## silicon (100) surface (2×1) whose dimers each carry one hydrogen atom and one OH group, with all the groups on the same side of the row, Sn atom (in Cl3Sn; bonded to 3 Cl, and to Si of the surface) of reacted SnCl4 (split into Cl3Sn (on Si) and Cl (on Si)), adsorbate coverage of 0.85 per nm²
r2SCAN ΔSCF on r2SCAN+rVV10 geometries results
remark: not checked against measurements; the surface is metastable, as it has a lower form; other products may be lower; less sure, as electrons probably drifted into a level that the hole pulls down
ΔE_B(Sn 3d5/2) relative to Sn bound to 4 Cl in SnCl₄(g): -3.40 eV
screening contribution to the Sn 3d5/2 binding energy shift with respect to Sn bound to 4 Cl atoms in gaseous SnCl₄: -1.96 eV

## *(CH₃)₃CNH₂ → *CH₃C(CH₂)(CH₃)NH₂ + *H on PF₃*-precovered Ru(0001), 2.9 PF₃* nm⁻², slab area 1.02 × 10⁻¹⁴ cm² per cell
harmonic transition-state theory on optB88-vdW//rev-vdW-DF2 results
remark: the same calculation in rev-vdW-DF2 missed its lab check on clean surfaces' barriers; may be too fast, as any rise to the separated fragments isn't counted
log10 of the rate constant of the forward reaction in s⁻¹ at 200 °C: 4.5
log10 of the rate constant of the forward reaction in s⁻¹ at 300 °C: 5.8
log10 of the rate constant of the forward reaction in s⁻¹ at 400 °C: 6.8

## an α-In2Se3-type monolayer of Ga2SSe2 (S-Ga-Se-Ga-Se from the bottom), the polar form is the one with its fourfold metal below, in a form with both metals fourfold, on its own relaxed lattice
DFT-r2SCAN results
remark: not checked against measurements
energy difference ΔE with respect to the polar phase: 38.98 meV per 5-atom cell

## Co(0001) with adsorbed Co(CH₂CHCH₂)(CO)₃
detailed balance with unit sticking on optB88-vdW//rev-vdW-DF2 results
remark: the same calculation in rev-vdW-DF2 missed its lab check on binding energies; a ligand is bound by another atom than usual
desorption rate constant at 200 °C, log10(k/s⁻¹): -7.8
desorption rate constant at 300 °C, log10(k/s⁻¹): -3.1
desorption rate constant at 400 °C, log10(k/s⁻¹): 0.1

## low-cristobalite SiO₂(101) (single-silanol coverage: 4.9 nm⁻²), band of the antisymmetric C-H stretch of CH3 bonded to N (the higher in wavenumber of 2 such; 5 modes per cell) at the reacting site after the step O-SiMe3* + Sn(NMe2)4 → O-Sn(NMe2)3* + SiMe3(NMe2) (earlier: SiMe3(NMe2) binds at O-H and loses NMe2 as HNMe2), computational cell 1.6 nm² in area
r2SCAN+rVV10 results
remark: such values missed their lab check in r2SCAN+rVV10; the product may have lower forms
lowest harmonic frequency in the band: 3096 1/cm
ν̃_harm of the band's highest-wavenumber component: 3115 1/cm

## zinc-blende SiC, point defect Cr_{Si}, 3C polytype, charge +1, spin 1/2, about D2d symmetry, nucleus: Cr with 4 C at 1.89 to 1.90 Å, part of the defect and with the most spin
DFT-HSE06 results
remark: transition-metal guests' couplings missed their lab check; the orbital term is left out, and may be large
isotropic component of the chromium-53 hyperfine tensor: 16.3 MHz
anisotropic hyperfine constant b of ⁵³Cr (A∥ = a + 2b): 23.5 MHz

## bilayer of GaSe-type Ga2SeTe (Se-Ga-Ga-Te from the bottom) midway between AbbA BccB and AbbA CaaC stacking, stacking order: bottom → top, anions: uppercase
rev-vdW-DF2 results
remark: not checked against measurements; sensitive to the choice of valence shells
relative energy with respect to AbbA BccB stacking: 20.59 meV per unit cell
interlayer distance between facing atomic planes: 3.439 Å

## a regular As-As bond with added F near the interface of Al2O3 on As-terminated GaAs(001), 1.0 Å into the GaAs from interface 1, the upper As-terminated (001) face of GaAs against Al2O3
DFT-r2SCAN results
remark: one site in one model; one charge is only metastable; the passivant doesn't stay bonded at the defect; the defect moves or rebonds away from this site; the same calculation in HSE06 missed its lab check
(+1/0) charge transition level above the VBM of GaAs: -0.81 eV

## Cl on O's site in amorphous In-Ga oxide (In:Ga = 1:1), at an O site originally bonded to Ga at 1.83 Å, In at 2.09 Å, In at 2.10 Å
HISS results
remark: a learned potential made the glass; not checked against measurements; one site in one model; includes a lasting rearrangement of the glass
O-vacancy filling reaction energy vs. ½Cl₂ (q_empty = 0, q_filled = +1, E_F at CBM, favorable below zero): -2.57 eV
O-vacancy filling reaction energy vs. ½Cl₂ (q_empty = +2, q_filled = +1, E_F at CBM, favorable below zero): -2.62 eV

## amorphous Si₄₄O₆₆ cell representing SiOₓ at x = 1.5, one N2 molecule, at one cell's bottleneck, in a ring of 10 Si and 9 O atoms, centred 2.48 Å from the nearest atom of the undisturbed glass, closest contact N to O 2.71 Å
r2SCAN+rVV10 results
remark: not checked against measurements; the glass is a bond-switching model
permeation activation energy E_P (maximum along the most favorable pathway through the glass, measured from the free gas): 0.14 eV
migration barrier from the lowest-energy site to the highest saddle point on the most favorable path through the glass: 0.41 eV
zero-point energy correction to the permeation barrier: 0.04 eV

## NH₂/NH-terminated β-Si₃N₄(10-10) (4.5 NH₂ nm⁻², 4.5 NH nm⁻²), band of the N-H stretch of hydrogen-bonded NH2 bonded to Hf and Si (one mode per cell) at the reacting site after the step N-H* + HfCl4 → N-HfCl3* + HCl, computational cell 1.3 nm² in area
DFT-PBEsol results
remark: the product may have lower forms
mean bond length ⟨r⟩ of the stretching bonds: 1.062 Å

## InSb (F-43m) with Ge replacing 1.56% of the Sb atoms (2.3×10²⁰ cm⁻³), periodic doping, neutral charge state, lattice vectors held at pristine r2SCAN+rVV10 values, SOC off
LAK on r2SCAN geometries results
remark: not checked against measurements
E_V − E_F (undoped host with the same number of holes in jellium): 0.126 eV

## the reaction Al(CH3)3Cl* + TiCl3* → Al(CH3)2Cl* + Ti(CH3)Cl3* on Al-terminated Al3Ti(110)
harmonic transition-state theory on RPBE//rev-vdW-DF2 results
remark: the path's real top is probably higher; only an estimate, as no saddle converged
log10 of the forward rate constant in s⁻¹ at 200 °C, per site at unit coverages: 11.5
log10 of the forward rate constant in s⁻¹ at 300 °C, per site at unit coverages: 11.6
log10 of the forward rate constant in s⁻¹ at 400 °C, per site at unit coverages: 11.7

## In-Ga-Zn oxide (amorphous, 2:3:1 metal atomic ratio), O atom (bonded to 1 In, 1 Ga and 1 Zn; 3.94 Å from the defect) at an O vacancy (charge 0; the missing O was bonded to 1 In and 2 Ga; nearest metals Ga at 1.7 Å, Ga at 1.8 Å, In at 2.6 Å, In at 3.2 Å and Zn at 3.5 Å)
DFT-r2SCAN results
remark: not checked against measurements; a learned potential made the glass; with the core hole its sign may differ
initial-state O 1s core-level binding energy shift relative to the O average in the defect-free film: 0.20 eV
O 1s BE shift (initial state only, same atom, defective minus pristine): 0.03 eV

## PtAl₂ (#225), point defect Re_{Pt}
optB86b-vdW on r2SCAN geometries results
remark: not checked against measurements
heat of solution of rhenium (references: bulk Re and bulk Pt): 3.41 eV

## anatase TiO2 with 2 In for Ti and 1 W for Ti in 16 formula units, lowest arrangement found, stress-free, space group C2, the ideal anatase cell's axes a ≤ b
DFT-PBEsol results
remark: not checked against measurements
lattice parameter a: 3.804 Å
b: 3.804 Å
length of lattice vector c: 9.806 Å
V_cell/Z: 35.47 Å³
maximum angular distortion of the unit cell from 90°: 0.1 degrees

## unsupported 6-cation-layer (010) slab cleaved from ferroelectric o-Hf₀.₅Zr₀.₅O₂ (Pca21), polar axis c, Hf and Zr in alternate planes, 2×1 cell, bare, doped with 1 La for Hf and 1 interstitial H per 53 Å² cell, dopants in the second cation layer
one-shot HSE06 on r2SCAN+rVV10 orbitals and geometries results
remark: not checked against measurements; the k-mesh can miss a band edge
ionization energy (IE) on the side nearer the dopant atoms: 8.81 eV
ionization potential on the side away from the dopants: 8.84 eV
dopant-side electron affinity: 3.40 eV
electron affinity (E_vac − E_C), far face: 3.43 eV
calculated E_g (counting any surface states): 5.41 eV

## amorphous In-Ga-Zn oxide (In:Ga:Zn = 5:1:6), Zn atom (neighbours O at 1.97, 1.99 and 2.05 Å; H at 1.64 Å; nearest metal Zn at 2.83 Å; 1.64 Å from the defect) at interstitial H (charge -1; as H on metal; nearest metals Zn at 1.6 Å, In at 2.0 Å, In at 3.3 Å, In at 3.3 Å and Zn at 3.4 Å)
LAK ΔSCF on r2SCAN geometries results
remark: not checked against measurements; a learned potential made the glass; usually not the lowest form at this charge; without the cell's charged background, about 0.2 eV higher per unit of positive charge
E_B(Zn 2p) − ⟨E_B(Zn 2p, defect-free film)⟩: -0.32 eV

## fluorinated rutile SnO2(110), with 4.7 terminal F and 4.7 bridging F per nm², band of the symmetric Sn-F stretch of F bonded to two Sn (6 modes per cell), computational cell 1.3 nm² in area
DFT-PBEsol results
remark: not checked against measurements
IR intensity per cell with the field normal to the surface: 51 km/mol

## saturated AlN(10-10) with one Al–NH₂ bond per topmost Al and one N–H bond per topmost N, band of the rock of NH2 bonded to Al and Hf (one mode per cell) at the reacting site after the step N-H* + HfCl4 → N-HfCl3* + HCl, computational cell 0.9 nm² in area
HSE06-D3(BJ) results
remark: the product may have lower forms; less sure, as it couples to atoms that were held
harmonic frequency: 591 1/cm

## aqueous conversion of [Ca(SO4)(H2O)7] (square antiprismatic, singlet, ligand bound by 1 sulfuryl O) to [Ca(SO4)(H2O)5] (pentagonal bipyramidal, singlet, ligand bound by 2 sulfuryl O), balanced by liquid water; ligand, in any protonation state: sulfate
LC-ωPBE-D3(BJ)/SMD//B3LYP-D4 with no outer waters results
remark: not checked against measurements
Gibbs energy change under standard-state conditions at 25 °C: -20.5 kJ mol⁻¹

## hydroxylated anatase TiO2(001), with 4.7 terminal OH per nm², C atom (bonded to 3 H and N; 2.0 Å above the adsorbate-free surface's top heavy atom; one of 2 alike) of intact adsorbed HfCp(NMe2)3, coverage 0.78 per nm²
HSE06 ΔSCF on r2SCAN+rVV10 geometries results
remark: not checked against measurements; the real surface's full reconstruction is left out; at best metastable, as a reacted form is lower
XPS C 1s chemical shift referenced to C bonded to 3 H and one N in gaseous tris(dimethylamido)cyclopentadienylhafnium: -0.45 eV

## ordered Hf₀.₅Zr₀.₅O₂ (#7), point defect Ti_{Hf}, total magnetic moment 2 μB for q = +2 and 1 μB for q = +1
HISS results
remark: the same atoms are lower as another defect; the host itself traps this carrier about as well; this method missed its lab check
charge-state transition level (+2/+1) referenced to the VBM: 0.93 eV
charge-state transition level (+2/+1) under the CBM: 5.57 eV

## In-Ga-Zn oxide (amorphous, 1:3:6 metal atomic ratio), O atom (bonded to 1 Ga and 2 Zn; 3.65 Å from the defect) at an O vacancy holding one H (charge -1; as H on metal; the missing O was bonded to 1 Ga and 3 Zn; nearest metals Zn at 1.5 Å, Ga at 1.7 Å, Zn at 2.0 Å, Zn at 2.3 Å and Ga at 3.5 Å)
LAK on r2SCAN geometries results
remark: such values missed their lab check; a learned potential made the glass; metals trap two of the electrons, and in HSE06 such forms are almost never as stable as charge +1
¹⁷O quadrupole coupling constant (C_Q): 4.01 MHz

## a-InGaZnO₄ (6.9 OH/nm²), surface Ga atom (bonded to 3 O, and to N of the adsorbate; 1.2 Å below the adsorbate-free surface's top heavy atom) beside the adsorbed product of the step O-Ti(NMe2)3* + H2O → O-Ti(NMe2)2(OH)* + HNMe2 (earlier: Ti(NMe2)4 binds at O-H and loses NMe2 as HNMe2), adsorbate coverage of 0.86 per nm²
r2SCAN+rVV10 results
remark: one small patch, and a learned potential made the glass; the surface is metastable, as it has a lower form; the product may have lower forms
minimum Ga–O bond length: 1.83 Å
maximum Ga–O bond length: 1.90 Å
d(Ga–N_ads): 1.95 Å

## an O vacancy in amorphous Ga-Sn oxide (Ga:Sn = 1:1)
HISS results
remark: a learned potential made the glass; leaves out levels buried in the valence band; some of its traps are shallow in r2SCAN, and may ionise in a larger cell
site-to-site spread (SD) of the occupied defect Kohn-Sham eigenvalue, charge state 0: 0.60 eV

## surface reaction HCHO(ads) → CH₂(ads) + O(ads) on Cp-covered Mo(110) (2.3 Cp nm⁻²), slab area 1.75 × 10⁻¹⁴ cm² per cell
harmonic transition-state theory on RPBE//rev-vdW-DF2 results
remark: any barrier to entering the layer is left out
base-10 logarithm of the reaction probability per incident gas molecule at 300 °C, if not blocked by the layer: 0.0

## regular Si-Si bond with an added H atom near the SiO₂/Si₀.₅Ge₀.₅(001) interface, Si₀.₅Ge₀.₅ strained to Si, depth in Si₀.₅Ge₀.₅ = 1.6 Å, relative to interface 1
DFT-HSE06 results
remark: one site in one model; its depth differs with its charge
net spin moment of the cell at charge 0: 1 μB
shortest interatomic distance from the H atom to a bonded neighbour, Si, charge state 0: 1.480 Å
IAO partial charge on H (charge state 0): -0.16 e
largest atomic Hirshfeld spin population, on Ge, charge state 0: 0.42 μB

## amorphous SiO₂ with an amorphous ZrO₂ overlayer, O vacancy (charge +2; 2.8 Å into the amorphous ZrO2 from the interface; nearest its centre are O at 1.6 Å, O at 1.6 Å and Zr at 1.6 Å) in a stack
PBEsol on HSE06 geometries results
remark: atoms' shifts narrowly missed their lab check; one small model of the interface; includes a wider rearrangement of the stack; atoms move off their sites
initial-state contribution to the defect-induced O 1s binding-energy shift ΔE_B, averaged over 2 atoms at a distance of 1.6 Å from the defect center: 0.46 eV
defect-induced Zr 3d core-level binding-energy shift without final-state effects, for an individual atom 1.6 Å from the defect centre: 0.25 eV
defect-induced Zr 3d core-level binding-energy shift without final-state effects, for an individual atom 2.3 Å from the defect centre: 0.05 eV
defect-induced O 1s core-level binding-energy shift without final-state effects, for an individual atom 2.4 Å from the defect centre: 0.76 eV
defect-induced O 1s core-level binding-energy shift without final-state effects, for an individual atom 2.5 Å from the defect centre: 0.41 eV
defect-induced Zr 3d core-level binding-energy shift without final-state effects, for an individual atom 2.7 Å from the defect centre: 0.84 eV

## transition structure for Pt(SiH₂Cl)(CH₃)₂Cl(CO) formation from Pt(CH₃)₂(CO) and SiH₂Cl₂ by gas-phase oxidative addition, S = 0 pathway
ωB97X-D3(BJ) results
length of the breaking Si–Cl bond: 2.19 Å
Mayer bond order for the Si-Cl bond being cleaved: 0.87
bond-forming Pt···Si distance: 2.56 Å
BO_Mayer(Pt–Si) of the forming bond: 0.48
bond-forming Pt···Cl distance: 2.46 Å
BO_Mayer(Pt–Cl) of the forming bond: 0.33

## the second transition state in the aqueous cleavage of the Si-O bond of Si(CH3)(OH)2-OSiH3 (a cluster model of a low-k organosilicate) by F⁻, 6 further explicit waters, etchant at 1 mol/L, associative path; at this point: Si-O breaks
ωB97M-V/SMD//B3LYP-D4 results
Si–O(leaving group) Wiberg bond index: 0.23
intrinsic atomic orbital (IAO) charge on the Si center: 1.83 e
leaving-oxygen IAO charge: -1.04 e

## TaB₂ (#191), migration of the Sn interstitial
PBEsol on r2SCAN geometries results
remark: not checked against measurements
E_m in the (001) plane: 2.02 eV
solution energy at the highest saddle point, relative to bulk Sn: 15.53 eV
energy of the true interstitial relative to the lowest-energy configuration, in which it occupies a host site: 1.45 eV
activation energy for migration as a true interstitial, with no stop on a host atom's site: 3.54 eV